DFT-PBE run on Li2IrMoO6 (R-3) finished: N(E) within ~0.2 eV of EF = 0.479 states/eV per atom, near-EF spin polarization = -65.72 %, highest spin magnetic moment among all atomic sites = 0.571 Bohr magnetons
DFT (LDA) run on Sc2Ge2Te5 (P-3m1) (remark: doubtful: it includes the strain energy of another functional's geometry) finished: formation enthalpy = -0.63 eV atom⁻¹